At the PBEsol level, MgCd₂ZnO₄ (space group Pmm2) shows a bulk modulus of 117 GPa. According to PBEsol, CdPb2S3 (space group Immm) has a bulk modulus of 65 GPa. According to PBEsol, Zr₂N (space group R3̄m) has a bulk modulus of 156 GPa. According to PBEsol, In₄GaP₃Sb₂ (space group R3m) has a bulk modulus of 55 GPa. At the PET-OMat-S (machine-learned potential) level, La₂Cu₂GeZn (space group P6̄m2) (remark: doubtful: the cell is unstable against strain in DFT) shows a bulk modulus of 66 GPa. According to PBEsol, Si4GeSn3 (space group P-43m) has a bulk modulus of 65 GPa. At the PBEsol level, Mn₅Al₂ (space group R3̄m) (remark: doubtful) shows a bulk modulus of 197 GPa. At the SevenNet-l3i5 (machine-learned potential) level, Zr₄FePd (space group P4/mmm) shows a bulk modulus of 126 GPa. According to PBEsol, Ca₂CoNi₂ (space group C2/m) (remark: not the ground state) has a bulk modulus of 75 GPa. According to PBEsol, PtIr₂ (space group P3̄m1) has a bulk modulus of 351 GPa. According to SevenNet-0 (machine-learned potential), TaPtAl (space group F4̄3m) has a bulk modulus of 174 GPa. According to rVV10, Cu2SnCl6 (space group R3) has a bulk modulus of 21 GPa. At the PET-MAD-S 1.6 (machine-learned potential) level, TiSi4C5 (space group I-4) shows a bulk modulus of 204 GPa. According to PET-OMat-S (machine-learned potential), La₂Zn₂AsP (space group C2/m) has a bulk modulus of 72 GPa. At the PBEsol level, Sr2RuRhSi2 (space group P-4m2) shows a bulk modulus of 37 GPa. At the PBEsol level, LaCuZn₂ (space group R3m) shows a bulk modulus of 73 GPa.